First-principles data

monoclinic Ga<sub>2</sub>O<sub>3</sub>, N<sub>O</sub>-Li<sub>i</sub> complex, charge +1, spin 1/2, on the O site with 3 Ga at a mean 1.87 Å, about C1 symmetry, nucleus: Ga with 3 O at 1.83 to 1.86 Å and 1 N at 1.89 Å, 1.89 Å from the atom with the most spin by DD-PBE0 on HSE06 geometries → quadrupole coupling eQVzz/h of ⁶⁹Ga 18.2 MHz, net spin on the atom (in its Voronoi cell) -0.001 electrons
strontium substituted for hafnium at the head-to-tail 90° domain wall on the (011) plane of HfO<sub>2</sub> (space group Pca2_1), twin operation (a,c,b) swapping the b and c axes, q = -2, defect position (0, 0, 0) in the non-polar parent cell, wall area per defect 74 Å² by r2SCAN+rVV10 (remark: not checked against measurements; the periodic cell distorts the wall's potential step; the wall slides freely from some places; the wall is held partway through a step, so it depends on the defects' spacing; uncorrected for its images' field, which can attract the wall) → binding energy to the wall (positive if they attract) 0.196 eV
α-cristobalite SiO2(101) with 4.9 single silanols per nm², band of the C-C stretch of CH bonded to two C and Mg (the lower in wavenumber of 2 such; one mode per cell) at the reacting site after the step O-SiMe3* + MgCp2 → O-Mg(C5H5)* + Si(C5H5)Me3 (earlier: SiMe3(NMe2) binds at O-H and loses NMe2 as HNMe2), 1.6 nm² cell by DFT (PBEsol) (remark: not checked against measurements; the product may have lower forms; rough, from few k-points) → infrared intensity (per cell, summed over both in-plane directions) 0.6 km/mol
bare Mo(110), band of the skeletal bend at N bonded to two C and two Mo (mixed with the Mo-N stretch of N bonded to two C and two Mo; the lower in wavenumber of 2 such; one mode per cell) at the reacting site after the step NMe2* → MeN=CH2* + H* (earlier: NMe2 is adsorbed alone), 1.1 nm² cell by rev-vdW-DF2 (remark: not checked against measurements; the product may have lower forms) → infrared intensity (per cell, field normal to the surface) 0.3 km/mol
deposition of TiSi<sub>2</sub>(s) from TiCl<sub>4</sub>(g) and 6 SiH<sub>2</sub>I<sub>2</sub>(g), releasing 4 SiClI<sub>3</sub>(g) and 6 H<sub>2</sub>(g) by rev-vdW-DF2 (remark: this method missed its lab check, putting depositions too far uphill) → electronic reaction energy -0.29 eV, reaction free energy with each gas at 1 bar (200 °C) -1.48 eV, reaction free energy with each gas at 1 bar (300 °C) -1.69 eV, reaction free energy with each gas at 1 bar (400 °C) -1.92 eV
2-atom Mn cluster on bare W-terminated WC(0001), most stable isomer lying flat on the surface by r2SCAN+rVV10 → shortest Mn-Mn distance within the cluster 2.89 Å, shortest distance to a surface W atom 2.57 Å, net Bader charge on the cluster 0.47 e, net Hirshfeld spin moment on the cluster 9.2 μB, adhesion energy against the free cluster frozen in this shape (positive if bound) 5.84 eV
B3-type ZnO with cation-site occupancies of 8.33% Na and 8.33% Al, relaxed lattice parameters and positions (zero stress), one Zn<sub>40</sub>Na<sub>4</sub>Al<sub>4</sub>O<sub>48</sub> SQS, no configurational averaging by r2SCAN+rVV10 → volume per cation site 23.52 Å³
attack by two HF(aq) on the SiN_x model cluster Si(NHSiH<sub>3</sub>)<sub>2</sub>(NH<sub>2</sub>)-NH<sub>2</sub> with rupture of the Si–N bond, extra explicit H2O: 3, etchant: 1 mol/L, preassociated, mechanism: associative by ωB97M-V/SMD//B3LYP-D4 (remark: this method missed its lab check; the change with temperature is unreliable; ωB97M-V's Si-N barriers are far below those from measured etch rates) → Gibbs energy barrier at 80 °C (largest rise from the reactants or any minimum reached first) 32.5 kJ/mol, log10 of the Eyring rate per bond in s⁻¹ (80 °C, 1 mol/L of preassociated etchant) 8.1
oxalic-acid wet-etch step that breaks the Zn-O bond of Zn(OH)(H<sub>2</sub>O)<sub>2</sub>-OZn(OH)(H<sub>2</sub>O)<sub>2</sub> in water (cluster model of an IGZO- or ITO-type oxide of In, Ga, Zn or Sn), 3 extra explicit H2O, [etchant] = 1 M, incoming ligand coordinates to the metal first by LC-ωPBE-D3(BJ)/SMD//B3LYP-D4 (remark: this method missed its lab check; no saddle was found, so a constrained structure stands in for it; includes the metal's uptake of water; the metal may hold too few waters; forms with a further bridge, which can be much lower, were left out) → Gibbs energy of the second transition state relative to the separated reactants (Zn-O forms, 25 °C) -75.9 kJ/mol
bare Ru(10-10), recoil ejection of Ru from the surface, kick along the outward normal to the Ru atom, which has 8 Ru-Ru bonds to the surface and is outermost, 0.92 nm² cell at 0 K, one trajectory after a recoil of 8.388 eV by r2SCAN molecular dynamics → gain in potential energy (at 150.46 fs) 7.40 eV, gain in potential energy (at 198.46 fs) 7.47 eV
H<sub>3</sub>PO<sub>4</sub>-assisted Si-O hydrolysis step in aqueous etching of SiO<sub>2</sub> (modeled by the Si(OH)<sub>3</sub>-OSi(OSiH<sub>3</sub>)<sub>3</sub> cluster), 3 extra explicit H2O, [etchant] = 1 M, associative pathway by PBE0-D3(BJ)/SMD//B3LYP-D4 (remark: this method missed its lab check) → Gibbs energy barrier at 25 °C (largest rise from the reactants or any minimum reached first) 65.6 kJ/mol, log10 of the Eyring rate per bond in s⁻¹ (25 °C, 1 mol/L of etchant) 1.3
a-InGaZnO (In:Ga:Zn = 1:1:4), O atom (bonded to 1 In and 3 Zn; 2.60 Å from the defect) at an O vacancy holding one H (charge -1; as H on metal; the missing O was bonded to 1 In and 3 Zn; nearest metals Zn at 1.7 Å, Zn at 1.9 Å, Zn at 2.0 Å, In at 2.4 Å and Zn at 3.6 Å) by LAK on r2SCAN geometries (remark: such values missed their lab check; a learned potential made the glass; it may ionize in a larger cell; metals trap two of the electrons, and in HSE06 such forms are almost never as stable as charge +1; includes a lasting rearrangement of the glass; the sign means little, as η is near 1) → quadrupole coupling C_Q of ¹⁷O -1.95 MHz
gaseous SeMe(NiPr2), name: (diisopropylamido)(methyl)selenium by CCSD(T)//ωB97X-D3(BJ) (remark: not checked against measurements; the ion is at best metastable) → adiabatic ionization energy 7.06 eV
reaction HfCpCl3* + SiCl3* → HfCpCl2* + SiCl4* on Si-terminated HfSi(210) (axes b < c < a) by harmonic transition-state theory on RPBE//rev-vdW-DF2 → log10 of the forward rate constant in s⁻¹ (200 °C, per site at unit coverages) -3.0, log10 of the forward rate constant in s⁻¹ (300 °C, per site at unit coverages) -0.3, log10 of the forward rate constant in s⁻¹ (400 °C, per site at unit coverages) 1.6
gas-phase dissociative electron attachment e⁻ + SbCl3(PMe3) → SbCl2(PMe3) + Cl⁻ by CCSD(T)//ωB97X-D3(BJ) (remark: not checked against measurements) → thermochemical threshold energy at 0 K -0.23 eV
GaAl<sub>3</sub>P<sub>4</sub> (P-43m), Pd<sub>Al</sub>, atomically ordered alloy by r2SCAN with HSE06 band edges (remark: less sure for a partly filled d or f shell) → transition level above valence band (+1/0) 0.57 eV, transition level below conduction band (+1/0) 1.74 eV, transition level above valence band (0/-1) 1.19 eV, transition level below conduction band (0/-1) 1.12 eV, transition level above valence band (-1/-2) 1.94 eV, transition level below conduction band (-1/-2) 0.37 eV